DFT results

At the DFT (PBEsol) level, LiRuIn₂ (Fm3̄m, No. 225) (remark: not checked against measurements) shows a ballistic conductance per unit area across the (001) plane of 0.776 ×10¹⁵ S/m², a ballistic conductance per unit area across the (110) plane of 0.762 ×10¹⁵ S/m², a ballistic conductance per unit area across the (111) plane of 0.751 ×10¹⁵ S/m² and a direction-averaged specific Sharvin conductance of 0.765 ×10¹⁵ S/m².
According to LAK, LaAuBi2 (P4/nmm) (r2SCAN structure) (remark: without dispersion, so weakly bound layers or chains may lie too far apart) has a ballistic conductance per unit area across the (001) plane of 0.226 ×10¹⁵ S/m², a ballistic conductance per unit area across the (100) plane of 0.401 ×10¹⁵ S/m², a ballistic conductance per unit area across the (110) plane of 0.355 ×10¹⁵ S/m², a ballistic conductance per unit area across the (101) plane of 0.383 ×10¹⁵ S/m² and a ballistic conductance per unit area across the (111) plane of 0.348 ×10¹⁵ S/m².